| Formula | Theory | Work of separation [J/m^2] | Shortest film–substrate distance [Å] | Interface dipole [eV] |
|---|---|---|---|---|
| I-42d AgInS2(110) on Pm-3m TlBr(110) | r²SCAN+rVV10 | 0.52 | 2.69 | 0.92 |